Task: estimate the r²SCAN result for the LiPrGe(10-10) surface [P-62m, #189] (6.2 Å film) (remark: doubtful: the cell isn't fully relaxed).
Answer: work function Φ 2.75 eV

Q: What does HSE give for a thin (110)-oriented layer of TiRh2Al3 (about 8 Å thick (on the ordered crystal's own axes), with Cu for the outermost Al)?
A: The work function Φ is 4.26 eV.